Relaxed structures from a DFT study of Al on Si's site at the 90° Shockley partial in Si (Fd-3m)

They can include metastable forms and reference structures, such as a clean host or a free molecule. Learned potentials proposed many of the starting structures, and made any amorphous part.

The defect in the dipole's cell (AlSi575, charge -1), relaxed in r2SCAN:
576
Lattice="18.8433 -18.9121 -0.0004 21.0148 18.9121 -0.0003 0 0 15.3992" pbc="T T T"
Si 23.082 -12.99 0.045
Si 18.67 -12.201 0.042
Si 25.254 -12.157 0.035
Si 11.938 -9.838 0.036
Si 14.174 -9.038 0.002
Si 9.703 -5.788 0.049
Si 26.253 9.051 0.002
Si 21.785 9.851 -0.001
Si 28.493 9.854 0.037
Si 15.167 12.168 0.035
Si 21.751 12.211 0.043
Si 17.339 13.003 0.045
Si 21.007 -16.15 0.108
Si 16.557 -15.347 0.099
Si 16.456 -12.987 0.053
Si 7.473 -6.658 0.055
Si 9.693 -3.372 0.069
Si 31.77 -2.877 0.126
Si 5.064 -2.748 0.113
Si 35.362 2.763 0.115
Si 8.646 2.897 0.128
Si 30.801 3.393 0.09
Si 4.339 3.57 0.104
Si 30.742 5.795 0.055
Si 32.955 6.682 0.056
Si 23.967 13 0.052
Si 17.238 15.356 0.104
Si 23.867 15.359 0.098
Si 19.415 16.163 0.108
Si 37.941 -0.391 0.199
Si 2.478 0.404 0.2
Si 4.735 -0.392 0.265
Si 35.684 0.405 0.265
Si 31.314 -0.599 0.532
Si 9.087 0.619 0.534
Si 29.038 -0.634 1.402
Si 11.358 0.627 1.421
Si 15.744 -0.396 1.685
Si 22.421 -0.381 1.745
Si 18.007 0.395 1.746
Si 24.683 0.412 1.678
Si 26.37 -5.924 1.837
Si 26.433 -3.587 1.794
Si 13.148 -3.472 1.822
Si 19.902 -3.538 1.821
Si 28.652 -2.91 1.788
Si 15.449 -2.741 1.814
Si 22.137 -2.731 1.807
Si 18.285 2.745 1.808
Si 24.968 2.762 1.834
Si 11.775 2.909 1.781
Si 20.52 3.55 1.82
Si 13.989 3.594 1.797
Si 14.053 5.933 1.837
Si 15.297 -9.833 1.932
Si 21.947 -9.843 1.916
Si 28.52 -9.798 1.86
Si 17.528 -9.05 1.918
Si 24.142 -9.037 1.904
Si 30.737 -6.79 1.854
Si 17.561 -6.688 1.874
Si 24.164 -6.693 1.86
Si 13.084 -5.852 1.879
Si 19.793 -5.897 1.863
Si 27.247 3.508 1.863
Si 20.631 5.909 1.863
Si 27.325 5.871 1.901
Si 16.258 6.703 1.86
Si 22.865 6.7 1.874
Si 9.685 6.798 1.856
Si 16.28 9.047 1.904
Si 22.897 9.063 1.919
Si 11.903 9.807 1.859
Si 25.13 9.848 1.932
Si 18.476 9.854 1.916
Si 17.696 -16.14 2.033
Si 19.892 -15.347 2.024
Si 13.096 -13.009 1.987
Si 19.786 -12.991 1.974
Si 15.321 -12.203 1.972
Si 21.983 -12.197 1.964
Si 10.812 -9.024 1.961
Si 10.826 -6.62 1.963
Si 32.914 -5.979 1.963
Si 6.316 -5.887 1.986
Si 32.852 -3.646 2.037
Si 6.242 -3.515 2.025
Si 34.983 -2.757 2.04
Si 8.463 -2.648 2.031
Si 32 2.678 2.041
Si 5.437 2.77 2.04
Si 34.208 3.53 2.044
Si 7.565 3.661 2.04
Si 7.506 5.992 1.966
Si 29.594 6.623 1.96
Si 29.608 9.028 1.963
Si 18.438 12.209 1.964
Si 25.104 12.219 1.971
Si 20.636 13.003 1.974
Si 20.531 15.359 2.024
Si 22.728 16.153 2.031
Si 1.406 -0.399 2.118
Si 39.013 0.411 2.118
Si 34.614 -0.41 2.212
Si 5.802 0.423 2.214
Si 8.083 -0.311 2.393
Si 32.336 0.329 2.386
Si 12.373 -0.305 3.416
Si 28.044 0.325 3.4
Si 25.753 -0.391 3.581
Si 14.667 0.404 3.585
Si 29.651 -3.759 3.734
Si 16.552 -3.538 3.746
Si 23.204 -3.526 3.735
Si 18.813 -2.749 3.741
Si 25.426 -2.736 3.709
Si 12.023 -2.646 3.739
Si 19.083 -0.398 3.677
Si 21.338 0.41 3.676
Si 14.997 2.748 3.713
Si 28.381 2.671 3.75
Si 21.596 2.762 3.749
Si 17.218 3.539 3.737
Si 10.772 3.757 3.731
Si 18.64 -9.838 3.848
Si 25.225 -9.825 3.833
Si 27.422 -9.05 3.787
Si 20.854 -9.045 3.836
Si 14.197 -6.666 3.809
Si 20.886 -6.687 3.792
Si 27.425 -6.731 3.766
Si 29.646 -6.061 3.771
Si 16.452 -5.9 3.793
Si 23.1 -5.883 3.78
Si 23.852 3.547 3.751
Si 17.323 5.896 3.78
Si 23.969 5.912 3.797
Si 10.778 6.062 3.768
Si 12.997 6.738 3.766
Si 19.538 6.699 3.792
Si 26.221 6.696 3.816
Si 13.001 9.058 3.786
Si 19.57 9.058 3.836
Si 15.197 9.836 3.832
Si 21.785 9.851 3.848
Si 16.458 -12.985 3.903
Si 23.082 -12.991 3.895
Si 18.672 -12.198 3.893
Si 25.254 -12.158 3.885
Si 11.928 -9.848 3.886
Si 14.167 -9.047 3.852
Si 7.473 -6.655 3.905
Si 9.704 -5.786 3.899
Si 9.694 -3.371 3.919
Si 30.726 3.379 3.915
Si 30.716 5.795 3.899
Si 32.947 6.665 3.905
Si 26.248 9.07 3.861
Si 28.493 9.858 3.886
Si 15.166 12.17 3.883
Si 21.751 12.212 3.893
Si 17.339 13.003 3.895
Si 23.966 13 3.902
Si 23.867 15.359 3.948
Si 21.007 -16.15 3.958
Si 16.568 -15.345 3.956
Si 31.773 -2.885 3.976
Si 5.064 -2.748 3.963
Si 37.942 -0.393 4.05
Si 2.478 0.404 4.05
Si 35.378 2.763 3.974
Si 8.646 2.897 3.977
Si 4.339 3.569 3.954
Si 17.239 15.355 3.954
Si 19.416 16.162 3.958
Si 4.735 -0.392 4.115
Si 35.686 0.403 4.114
Si 31.331 -0.605 4.377
Si 9.087 0.619 4.383
Si 29.056 -0.613 5.256
Si 11.358 0.627 5.271
Si 15.743 -0.396 5.535
Si 24.678 0.408 5.533
Si 26.433 -3.583 5.643
Si 28.648 -2.897 5.625
Si 22.415 -0.383 5.595
Si 18.005 0.395 5.596
Si 11.774 2.909 5.63
Si 13.988 3.594 5.645
Si 28.52 -9.799 5.71
Si 30.74 -6.794 5.706
Si 17.56 -6.69 5.723
Si 24.166 -6.691 5.709
Si 13.083 -5.854 5.729
Si 19.792 -5.898 5.712
Si 26.371 -5.922 5.686
Si 13.147 -3.473 5.672
Si 19.902 -3.539 5.67
Si 15.448 -2.741 5.664
Si 22.138 -2.733 5.657
Si 18.278 2.745 5.661
Si 24.971 2.755 5.664
Si 27.278 3.481 5.683
Si 20.511 3.551 5.675
Si 14.053 5.932 5.685
Si 20.628 5.911 5.714
Si 27.334 5.865 5.731
Si 16.257 6.703 5.709
Si 22.862 6.702 5.725
Si 9.685 6.797 5.706
Si 11.905 9.804 5.711
Si 13.09 -13.016 5.836
Si 19.787 -12.991 5.824
Si 15.317 -12.208 5.822
Si 21.984 -12.196 5.814
Si 15.293 -9.837 5.781
Si 21.948 -9.842 5.766
Si 17.525 -9.053 5.768
Si 10.812 -9.025 5.812
Si 24.143 -9.035 5.753
Si 10.825 -6.62 5.812
Si 32.916 -5.98 5.814
Si 6.316 -5.885 5.836
Si 7.507 5.992 5.816
Si 29.594 6.628 5.813
Si 16.28 9.047 5.752
Si 29.607 9.033 5.813
Si 22.895 9.066 5.77
Si 18.475 9.854 5.765
Si 25.125 9.858 5.787
Si 18.438 12.209 5.813
Si 25.101 12.226 5.824
Si 20.636 13.004 5.824
Si 17.702 -16.139 5.886
Si 19.897 -15.347 5.877
Si 32.855 -3.648 5.888
Si 6.242 -3.513 5.874
Si 34.984 -2.757 5.89
Si 8.463 -2.648 5.881
Si 31.955 2.662 5.879
Si 5.438 2.769 5.889
Si 34.18 3.523 5.876
Si 7.567 3.661 5.89
Si 20.531 15.359 5.874
Si 22.727 16.154 5.88
Si 1.407 -0.398 5.968
Si 39.013 0.411 5.968
Si 34.616 -0.409 6.063
Si 5.803 0.422 6.064
Si 8.083 -0.311 6.243
Si 32.334 0.322 6.24
Si 12.372 -0.305 7.266
Si 28.05 0.315 7.26
Si 25.753 -0.392 7.434
Si 14.665 0.405 7.435
Si 19.082 -0.398 7.527
Si 21.338 0.41 7.526
Si 27.423 -9.048 7.636
Si 20.886 -6.688 7.642
Si 27.426 -6.728 7.615
Si 29.645 -6.052 7.616
Si 16.451 -5.901 7.643
Si 23.1 -5.884 7.629
Si 29.649 -3.746 7.576
Si 16.552 -3.538 7.595
Si 23.204 -3.527 7.586
Si 18.813 -2.749 7.591
Si 25.427 -2.737 7.561
Si 12.023 -2.646 7.589
Si 14.991 2.749 7.564
Si 28.395 2.658 7.592
Si 21.606 2.762 7.592
Si 17.21 3.54 7.587
Si 23.869 3.548 7.597
Si 10.772 3.757 7.581
Si 17.321 5.897 7.63
Si 23.969 5.912 7.645
Si 10.779 6.061 7.618
Si 12.999 6.734 7.616
Si 19.535 6.701 7.643
Si 13.004 9.052 7.635
Si 23.083 -12.99 7.745
Si 18.67 -12.2 7.742
Si 25.255 -12.157 7.734
Si 11.928 -9.849 7.736
Si 18.638 -9.84 7.698
Si 25.226 -9.823 7.683
Si 14.167 -9.048 7.702
Si 20.853 -9.046 7.686
Si 14.197 -6.667 7.658
Si 9.703 -5.787 7.749
Si 26.225 6.679 7.661
Si 19.567 9.06 7.686
Si 26.251 9.061 7.703
Si 15.198 9.834 7.682
Si 21.782 9.853 7.699
Si 28.492 9.858 7.737
Si 15.168 12.168 7.733
Si 21.75 12.213 7.743
Si 17.34 13.002 7.745
Si 21.013 -16.15 7.807
Si 16.555 -15.347 7.799
Si 16.455 -12.987 7.752
Si 7.472 -6.655 7.755
Si 9.693 -3.371 7.769
Si 31.775 -2.885 7.827
Si 5.064 -2.747 7.813
Si 35.357 2.76 7.815
Si 8.646 2.897 7.827
Si 30.728 3.379 7.773
Si 4.343 3.57 7.804
Si 30.715 5.796 7.752
Si 32.947 6.663 7.756
Si 23.963 13.006 7.752
Si 17.239 15.355 7.804
Si 23.866 15.364 7.798
Si 19.416 16.162 7.808
Si 37.941 -0.392 7.9
Si 2.479 0.404 7.9
Si 4.736 -0.392 7.965
Si 35.683 0.403 7.966
Si 31.331 -0.606 8.233
Si 9.088 0.619 8.233
Si 29.058 -0.617 9.12
Si 11.358 0.628 9.121
Si 15.742 -0.396 9.384
Si 22.416 -0.383 9.445
Si 18.003 0.395 9.445
Si 24.679 0.408 9.386
Si 30.741 -6.798 9.547
Si 26.372 -5.923 9.535
Si 26.433 -3.584 9.495
Si 13.147 -3.473 9.522
Si 19.901 -3.539 9.519
Si 28.649 -2.902 9.477
Si 15.447 -2.741 9.514
Si 22.137 -2.732 9.507
Si 18.278 2.745 9.505
Si 24.971 2.754 9.517
Si 11.774 2.909 9.481
Si 27.278 3.479 9.517
Si 13.988 3.594 9.498
Si 20.511 3.552 9.516
Si 14.052 5.932 9.538
Si 15.293 -9.837 9.631
Si 21.948 -9.842 9.615
Si 28.52 -9.8 9.558
Si 17.525 -9.053 9.617
Si 24.143 -9.035 9.603
Si 17.559 -6.69 9.573
Si 24.166 -6.691 9.559
Si 13.083 -5.854 9.579
Si 19.792 -5.898 9.562
Si 20.628 5.911 9.562
Si 27.334 5.863 9.583
Si 16.257 6.703 9.561
Si 22.862 6.702 9.575
Si 9.685 6.797 9.555
Si 16.279 9.048 9.604
Si 22.895 9.066 9.618
Si 11.906 9.801 9.556
Si 18.475 9.855 9.617
Si 25.125 9.858 9.628
Si 17.701 -16.14 9.728
Si 19.896 -15.347 9.721
Si 13.089 -13.016 9.688
Si 19.787 -12.991 9.673
Si 15.317 -12.208 9.671
Si 21.984 -12.196 9.663
Si 10.812 -9.026 9.662
Si 10.825 -6.621 9.662
Si 32.917 -5.983 9.662
Si 6.316 -5.885 9.686
Si 32.855 -3.651 9.739
Si 6.242 -3.513 9.725
Si 34.984 -2.757 9.74
Si 8.463 -2.648 9.731
Si 31.955 2.661 9.741
Si 5.439 2.769 9.74
Si 34.18 3.522 9.728
Si 7.567 3.661 9.74
Si 7.507 5.992 9.665
Si 29.594 6.628 9.667
Si 29.607 9.033 9.663
Si 18.438 12.209 9.664
Si 25.101 12.226 9.668
Si 20.636 13.004 9.675
Si 20.53 15.36 9.725
Si 22.727 16.154 9.732
Si 1.407 -0.398 9.818
Si 39.013 0.411 9.818
Si 34.614 -0.41 9.915
Si 5.803 0.422 9.914
Si 8.083 -0.311 10.093
Si 32.331 0.32 10.098
Si 12.373 -0.305 11.116
Si 28.05 0.317 11.119
Si 25.754 -0.392 11.288
Si 14.667 0.405 11.285
Si 29.656 -3.77 11.417
Si 16.551 -3.538 11.445
Si 23.203 -3.527 11.435
Si 18.812 -2.749 11.44
Si 25.425 -2.737 11.411
Si 12.023 -2.646 11.439
Si 19.081 -0.398 11.375
Si 21.335 0.411 11.375
Si 14.996 2.748 11.414
Si 28.381 2.666 11.437
Si 21.596 2.763 11.434
Si 17.218 3.539 11.437
Si 23.853 3.547 11.443
Si 10.772 3.757 11.432
Si 18.639 -9.839 11.547
Si 25.225 -9.825 11.532
Si 27.422 -9.051 11.485
Si 20.854 -9.046 11.535
Si 14.197 -6.667 11.508
Si 20.886 -6.687 11.491
Si 27.426 -6.732 11.464
Si 29.65 -6.069 11.459
Si 16.451 -5.901 11.492
Si 23.1 -5.884 11.479
Si 17.323 5.896 11.48
Si 23.97 5.912 11.493
Si 10.778 6.062 11.469
Si 12.998 6.738 11.467
Si 19.538 6.7 11.493
Si 26.223 6.694 11.508
Si 13.001 9.058 11.486
Si 19.569 9.058 11.536
Si 26.249 9.069 11.545
Si 15.197 9.835 11.533
Si 21.785 9.852 11.549
Si 16.566 -15.346 11.643
Si 16.458 -12.986 11.601
Si 23.082 -12.99 11.594
Si 18.672 -12.199 11.591
Si 25.255 -12.158 11.584
Si 11.928 -9.849 11.587
Si 14.167 -9.047 11.552
Si 7.473 -6.656 11.605
Si 9.704 -5.786 11.599
Si 9.694 -3.371 11.619
Si 30.723 3.378 11.633
Si 30.715 5.794 11.605
Si 32.947 6.663 11.607
Si 28.492 9.858 11.588
Si 15.166 12.169 11.584
Si 21.751 12.212 11.593
Si 17.339 13.003 11.596
Si 23.966 13.001 11.602
Si 23.867 15.36 11.648
Si 21.007 -16.15 11.657
Si 31.775 -2.891 11.676
Si 5.064 -2.747 11.663
Si 37.941 -0.392 11.75
Si 2.478 0.404 11.75
Si 35.375 2.762 11.657
Si 8.646 2.897 11.678
Si 4.339 3.569 11.654
Si 17.238 15.356 11.655
Si 19.415 16.162 11.658
Si 4.735 -0.391 11.815
Si 35.684 0.404 11.816
Si 31.325 -0.614 12.088
Si 9.088 0.619 12.083
Si 29.051 -0.657 12.963
Si 11.358 0.627 12.971
Si 15.744 -0.396 13.235
Si 24.677 0.41 13.237
Si 26.427 -3.592 13.343
Si 28.648 -2.93 13.309
Si 22.416 -0.381 13.292
Si 18.006 0.396 13.296
Si 24.969 2.76 13.349
Si 11.775 2.909 13.33
Si 27.249 3.492 13.345
Si 13.989 3.594 13.347
Si 28.52 -9.798 13.409
Si 30.738 -6.791 13.404
Si 17.56 -6.689 13.422
Si 24.163 -6.695 13.409
Si 13.084 -5.853 13.429
Si 19.792 -5.898 13.411
Si 26.369 -5.928 13.384
Si 13.148 -3.473 13.372
Si 19.901 -3.538 13.369
Si 15.449 -2.741 13.364
Si 22.136 -2.732 13.357
Si 18.284 2.745 13.358
Si 20.52 3.55 13.371
Si 14.053 5.933 13.387
Si 20.631 5.91 13.413
Si 27.327 5.86 13.413
Si 16.258 6.703 13.41
Si 22.865 6.7 13.425
Si 9.685 6.798 13.405
Si 11.904 9.806 13.41
Si 13.094 -13.013 13.537
Si 19.786 -12.991 13.523
Si 15.319 -12.205 13.52
Si 21.983 -12.197 13.513
Si 15.296 -9.835 13.481
Si 21.946 -9.843 13.465
Si 17.527 -9.052 13.467
Si 10.812 -9.025 13.512
Si 24.142 -9.038 13.452
Si 10.826 -6.621 13.511
Si 32.915 -5.98 13.515
Si 6.316 -5.886 13.536
Si 7.507 5.992 13.516
Si 29.592 6.619 13.522
Si 16.28 9.047 13.453
Si 29.608 9.025 13.513
Si 22.898 9.063 13.468
Si 25.129 9.849 13.482
Si 18.476 9.854 13.466
Si 18.438 12.209 13.514
Si 25.103 12.219 13.521
Si 20.636 13.003 13.524
Si 17.697 -16.14 13.581
Si 19.893 -15.347 13.574
Si 32.853 -3.649 13.591
Si 6.242 -3.514 13.574
Si 34.982 -2.755 13.59
Si 8.463 -2.648 13.581
Si 31.988 2.676 13.588
Si 5.437 2.77 13.589
Si 34.201 3.525 13.562
Si 7.565 3.661 13.59
Si 20.53 15.359 13.575
Si 22.728 16.153 13.581
Si 1.407 -0.398 13.668
Si 39.013 0.411 13.668
Si 34.611 -0.408 13.764
Si 5.802 0.423 13.764
Si 8.083 -0.311 13.943
Si 32.331 0.33 13.943
Si 28.023 0.259 14.939
Si 12.373 -0.305 14.966
Si 25.748 -0.422 15.13
Si 14.667 0.405 15.135
Si 19.086 -0.396 15.226
Si 21.341 0.412 15.226
Si 27.422 -9.049 15.336
Si 20.881 -6.692 15.341
Si 27.425 -6.729 15.315
Si 29.644 -6.052 15.316
Si 16.455 -5.897 15.343
Si 23.094 -5.892 15.329
Si 29.646 -3.748 15.277
Si 16.555 -3.535 15.295
Si 23.195 -3.539 15.285
Si 25.41 -2.753 15.261
Si 18.815 -2.747 15.291
Si 12.023 -2.646 15.289
Si 14.996 2.748 15.263
Al 28.427 2.65 15.303
Si 21.614 2.763 15.291
Si 17.218 3.539 15.287
Si 23.878 3.545 15.297
Si 10.772 3.757 15.281
Si 17.323 5.896 15.33
Si 23.974 5.909 15.344
Si 10.779 6.062 15.318
Si 12.998 6.737 15.316
Si 19.538 6.699 15.342
Si 13.001 9.057 15.337
Si 18.637 -9.841 15.397
Si 25.225 -9.824 15.383
Si 20.851 -9.049 15.385
Si 14.202 -6.66 15.358
Si 26.231 6.67 15.359
Si 19.57 9.058 15.386
Si 15.197 9.835 15.383
